decomposition step of surface-bound cyclic CH2CH2CH2CH2CHCH to cyclic CH2CH2CH2CHCHCH plus adsorbed H on Ru(10-11); optB88-vdW//rev-vdW-DF2 (remark: the same calculation in rev-vdW-DF2 missed its lab check); activation barrier from the adsorbed reactant 0.22 eV; energy of the transition state relative to the gas-phase reactant -1.40 eV